First-principles data

According to r2SCAN shifted to the HSE06 gap, AgF in P-6m2 has a calculated onset energy in excess of the band gap E_g of 1.15 eV, a photon energy at which the direct absorption coefficient reaches 10 μm⁻¹ of 3.67 eV, an absorption coefficient at 589 nm from direct transitions of 0.00 per μm and an ideal solar cell efficiency for a 0.5 μm thick absorber with direct absorption only of 5.0 %. According to r2SCAN shifted to the HSE06 gap, Rb2BrF6 in C2/m, No. 12 has a calculated onset energy in excess of the band gap E_g of 0.01 eV, a photon energy at which the direct absorption coefficient reaches 10 μm⁻¹ of 2.35 eV, an absorption coefficient at 589 nm from direct transitions of 0.00 per μm and an ideal solar cell efficiency for a 0.5 μm thick absorber with direct absorption only of 3.6 %. According to r2SCAN shifted to the HSE06 gap+SOC, ScBi2Cs3S6 in C2/m, No. 12 has a calculated onset energy in excess of the band gap E_g of 0.31 eV, a photon energy at which the direct absorption coefficient reaches 10 μm⁻¹ of 2.42 eV, an absorption coefficient at 589 nm from direct transitions of 0.21 per μm and an ideal solar cell efficiency for a 0.5 μm thick absorber with direct absorption only of 15.9 %. At the r2SCAN+rVV10 shifted to the HSE06 gap level, CuLa2CsS4 in Cmcm, No. 63 shows a calculated onset energy in excess of the band gap E_g of 1.23 eV, a photon energy at which the direct absorption coefficient reaches 10 μm⁻¹ of 3.50 eV, an absorption coefficient at 589 nm from direct transitions of 0.35 per μm and an ideal solar cell efficiency for a 0.5 μm thick absorber with direct absorption only of 7.9 %.